Calculated properties

PBE+D3(BJ) gives a neutral Ga self-interstitial in GaN (36-site supercell, μ_N at the N-rich limit) (remark: doubtful: it includes the strain energy of another functional's geometry) a formation energy E_f of 9.2 eV.